DFT results

compound	case	functional	remark	adsorption energy of the unreacted molecule (negative = exothermic) [eV]	reaction energy at infinite separation of both reactants and products [eV]	reaction energy from the separated reactants to the adsorbed products, before desorption [eV]	desorption energy (E$_{des}$) of the gas-phase product [eV]
amorphous SiO2 with 4.1 F per nm²	etch step (*O)SiF3 + CF3(g) → *O• + SiF3(CF3)(g) (CF3• breaking the last Si-O back bond, from the Si side; once the site has reacted with 1 HF), at a site where one Si atom starts bonded to F at 1.56, F at 1.56, F at 1.57, O at 1.60 Å, 1.45 nm² cell	r²SCAN+rVV10	not checked against measurements; one patch of a glass that a learned potential made; one site of one small amorphous model; the surface is metastable, as it has a lower form	-0.38	2.67	2.32	0.35